First-principles data

HSE06 gives interstitial Au in 4H-SiC in P63mc (4H polytype, charge +2, spin 1/2, about Cs symmetry, nucleus: Si with 4 C at 1.84 to 1.89 Å, 1.84 Å from the atom with the most spin, mean of 2 alike) a spin-up minus spin-down electron count in the atom's Voronoi cell of 0.006 electrons, a s-orbital spin population in the atom's PAW sphere of -0.003 electrons, a p-orbital spin population in the atom's PAW sphere of -0.005 electrons and an integrated d spin density inside the atomic PAW sphere of 0.009 electrons. r2SCAN on HSE06 geometries predicts that F on O's site next to Sc on Hf's site in HfO2 in Pca21 (charge +1, spin 1/2, on the O site with 3 Hf at a mean 2.10 Å, about C1 symmetry, nucleus: F with 1 Sc at 2.15 Å, 2 Hf at 2.24 to 2.26 Å and 1 O at 2.47 Å, part of the defect, 2.96 Å from the atom with the most spin) (remark: a lower, rearranged state exists; the electron may be partly the host's own) has a spin-up minus spin-down electron count in the atom's Voronoi cell of -0.001 electrons.